When a single Ag adatom on Al(111) under 3% of biaxial tension is calculated with PBEsol (remark: the same calculation in r2SCAN+rVV10 missed its lab check on metal adatoms), the Ead, free-atom reference (negative for exothermic adsorption) is -2.596 eV.

We ran r2SCAN+rVV10 on one adsorbed chromium atom on a dimerized Si(100)-(2×1) surface whose dimer atoms each carry a single hydrogen atom (remark: this method missed its lab check on metal adatoms; the adatom is metastable, as it's lower once it enters or rearranges the surface; it lies within the top layers, so is no ordinary adatom; may depend on the cell and k-mesh) and found that its Ead, free-atom reference (negative for exothermic adsorption) is -1.535 eV.

We ran PBEsol on an isolated Mn adatom on single-layer WS2 (remark: the same calculation in r2SCAN+rVV10 missed its lab check on metal adatoms; functionals disagree on its spin) and found that its Ead, free-atom reference (negative for exothermic adsorption) is -1.236 eV.

When an individual Ti atom on the (111) surface of Au is calculated with PBEsol (remark: the same calculation in r2SCAN+rVV10 missed its lab check on metal adatoms; the adatom is metastable, as it's lower once it enters or rearranges the surface), the Ead, free-atom reference (negative for exothermic adsorption) is -4.306 eV.

When an individual Ag atom on the (110) surface of Rh is calculated with PBEsol (remark: the same calculation in r2SCAN+rVV10 missed its lab check on metal adatoms), the Ead, free-atom reference (negative for exothermic adsorption) is -3.298 eV.

We ran PBEsol on a single W adatom on the Ta_0.75Zn_0.25 top layer of Ta(110) (remark: the same calculation in r2SCAN+rVV10 missed its lab check on metal adatoms; the added element's arrangement is assumed) and found that its Ead, free-atom reference (negative for exothermic adsorption) is -7.060 eV.

We ran r2SCAN+rVV10 on a single Co adatom on Ag(111) under 3% of biaxial compression (remark: this method missed its lab check on metal adatoms) and found that its Ead, free-atom reference (negative for exothermic adsorption) is -2.464 eV.

When a single Al adatom on 1.5% biaxially tensile-strained Ru(0001) is calculated with RPBE (remark: the same calculation in r2SCAN+rVV10 missed its lab check on metal adatoms), the Ead, free-atom reference (negative for exothermic adsorption) is -3.855 eV.

When an individual F atom on the (100) surface of Pd is calculated with PBEsol (remark: not checked against measurements), the Ead, free-atom reference (negative for exothermic adsorption) is -3.746 eV.

We ran r2SCAN+rVV10 on a single Au adatom on 1.5% biaxially tensile-strained Cu(110) (remark: this method missed its lab check on metal adatoms) and found that its Ead, free-atom reference (negative for exothermic adsorption) is -4.065 eV.

We ran r2SCAN+rVV10 on a single Pt adatom on 1.5% biaxially tensile-strained Ti(0001) (remark: this method missed its lab check on metal adatoms) and found that its Ead, free-atom reference (negative for exothermic adsorption) is -7.203 eV.

When one In atom adsorbed on F-covered TiN(111) (1 ML F at the positions of the next N plane) is calculated with RPBE (remark: the same calculation in r2SCAN+rVV10 missed its lab check on metal adatoms; an idealized termination), the Ead, free-atom reference (negative for exothermic adsorption) is -0.742 eV.

When a single Cu adatom on monolayer h-BN under 3% of biaxial tension is calculated with r2SCAN+rVV10 (remark: this method missed its lab check on metal adatoms), the Ead, free-atom reference (negative for exothermic adsorption) is -0.639 eV.

We ran rev-vdW-DF2 on a single Os adatom on the diamond(111)–H surface at full termination, one H per top C site (remark: the same calculation in r2SCAN+rVV10 missed its lab check on metal adatoms; the adatom is metastable, as it's lower once it enters or rearranges the surface; it has partly or wholly broken a bond of the surface) and found that its Ead, free-atom reference (negative for exothermic adsorption) is -1.594 eV.

When a lone Au adatom on 1.5% biaxially compressed W(110) is calculated with r2SCAN+rVV10 (remark: this method missed its lab check on metal adatoms), the Ead, free-atom reference (negative for exothermic adsorption) is -4.182 eV.

When an individual Ge atom on the (211) surface of Mo is calculated with PBEsol (remark: not checked against measurements), the Ead, free-atom reference (negative for exothermic adsorption) is -5.890 eV.